At the MACE-MPA-0 (machine-learned potential) level, GdWO4 in Cmmm shows an atomic volume of 14 Å³/atom.
According to r2SCAN, Ag4Al3GaTe8 in Cm (-1.5% uniaxial strain along [001]) has a density of electronic states g(E) within roughly 0.4 eV on either side of the Fermi level of 0.068 states/eV per atom, a strain energy of 1.024 meV per atom and a stress along the uniaxial loading direction (positive for tension) of -0.698 GPa.
According to PET-OMat-S (machine-learned potential), Mn4Co3Pt in P4/mmm has a compression modulus of 204 GPa.
According to LDA, Ta6VRu in I4/mmm has a density of electronic states g(E) within roughly 0.2 eV on either side of the Fermi level of 0.961 states/eV per atom.
According to HSE06, gamma-magnesium orthogermanate has a formation energy per atom of -2.5 eV per atom.
At the N12 level, neptunium(III) bromide (NpBr3) in P63/m shows a maximum local spin moment of 3.966 μB.
According to PBEsol, CaAlF6 in Fm-3m has a density of electronic states g(E) within roughly 0.2 eV on either side of the Fermi level of 1.375 states/eV per atom.
At the r2SCAN level, B3AlP4 in Amm2 shows a density of 2.746 g cm⁻³, a mean distance to the closest neighbouring atom of 2.026 Å, an a of 3.355 Å, a lattice constant b of 6.812 Å, a lattice parameter c of 9.702 Å and an average distance from the P site to its 4 nearest neighbors of 2.084 Å.
At the DD-RSH-CAM level, C4H20B4Cl2N2O6 in P-1 (+2.4% uniaxial strain along [010]) shows a theoretical electronic band gap of 8.3 eV.
At the r2SCAN level, orthorhombic potassium metaaluminate ((001) biaxial strain, ε = +1.6%) (remark: doubtful) shows a harmonic mean of the directional hole effective masses of 4.298 m_0.
At the HSE06 level, NaAlSiS4 in I-4 (remark: doubtful) shows a harmonic mean of the directional hole effective masses of 1.594 m_0.
According to r2SCAN, Mn3Co in P63/mmc (P = 2 GPa) has an atomic volume of 10 Å³/atom.